First-principles data

According to vdW-DF2, LaYCoIn (No. 36) (remark: doubtful: it includes the strain energy of another functional's geometry) has an energy of mixing from La2CoIn and Y2CoIn in the Cmcm structure of 17.80 meV/atom.